First-principles data

substitutional N replacing O at the monoclinic HfO2 (-111) twin boundary, substituting on the most compressed O site, charge -1, one solute atom per 1.32 nm² | r2SCAN (remark: not checked against measurements; no finite-size charge correction; the two grains differ in potential) | segregation energy from a substitutional site in bulk HfO2 (negative if bound) -0.16 eV